rev-vdW-DF2 predicts that a free-standing 2D crystal of MoNbS4 (under +4% of biaxial strain in its plane) has a work function of 6.25 eV.

HSE06 predicts that the (110) facet of tetragonal Al4Ni5Sc [P4/mmm] (8.2 Å film) has a work function of 4.35 eV.

r²SCAN gives the (100) surface of LaAu2ZnAl [I-4m2] (4.2 Å film) a work function of 3.93 eV.

PBEsol predicts that a (11-20) film of BaYZn2Ge2 (about 8 Å thick (on the ordered crystal's own axes), with Li for the outermost Zn) has a work function of 2.89 eV.

WC gives the (101) facet of tetragonal ZnAgSc4 [P4/mmm] (9.4 Å film) a work function of 2.42 eV.

HISS gives a (010) film of TaPd6Cu5 (about 12 Å thick ({110} on the underlying tetragonal axes), with Au for the outermost Cu) a work function of 4.88 eV.

SOGGA predicts that the (10-10) facet of hexagonal Sn2RhLa6 [P-62m] (7.3 Å film) has a work function of 2.58 eV.

PBEsol gives the (100) facet of orthorhombic AgAu2 [Cmcm] (4.1 Å film) (remark: doubtful) a work function of 5.00 eV.

PBEsol predicts that the (11-20) facet of hexagonal ZnMgSr [P-6m2] (9.6 Å film) has a work function of 3.11 eV.

optB88-vdW predicts that the (11-20) surface of Ta2NbCN2 [P3m1] (5.9 Å film) has a work function of 4.05 eV.

LDA predicts that the (100) surface of TaMo [C2/m] (4.0 Å film) has a work function of 3.96 eV.

r²SCAN gives a (11-20) slab of Sc2SiS (about 7 Å thick ({110} on the underlying cubic axes)) a work function of 4.01 eV.

optPBE-vdW gives the (110) facet of cubic Zn2IrTi [F-43m] (12.9 Å film) (remark: doubtful: the cells may differ in a second way, such as a distortion that only some of them made, so their differences needn't come from the stated change) a work function of 4.49 eV.

rMS-RPBEl gives the (100) surface of NbNi2Si2 [I4/mmm] (7.2 Å film) a work function of 4.69 eV.

r²SCAN predicts that a (001) film of SrGe (about 10 Å thick, with Ca for the outermost Sr) (remark: doubtful) has a work function of 3.48 eV.

HSE06 gives the (10-10) facet of trigonal AlZnNi4Zr2 [P-3m1] (7.0 Å film) a work function of 3.72 eV.

r²SCAN gives the (101) facet of tetragonal MnNb2Ta2 [I4/mmm] (12.4 Å film) a work function of 3.45 eV.

r²SCAN gives the (010) facet of orthorhombic IrFe5 [Cmmm] (8.6 Å film) a work function of 3.62 eV.

optB88-vdW predicts that the (100) facet of tetragonal Zn3Pd [I4/mmm] (7.4 Å film) has a work function of 4.63 eV.

r²SCAN gives the (010) facet of orthorhombic SnRh6Mg5 [Cmmm] (19.7 Å film) a work function of 4.32 eV.

rev-vdW-DF2 gives the (010) facet of orthorhombic WTiB2 [Pmc21] (13.4 Å film) a work function of 4.75 eV.

PBEsol gives the (010) facet of orthorhombic Mn6V5Si [Cmmm] (18.0 Å film) (remark: doubtful) a work function of 5.02 eV.

HSE06 predicts that a (10-11) film of Pt2B (about 10 Å thick, with Ni for the outermost Pt) has a work function of 5.47 eV.

r2SCAN+SOC predicts that the (001) facet of orthorhombic SnZr2 [Pnma] (18.2 Å film) has a work function of 3.24 eV.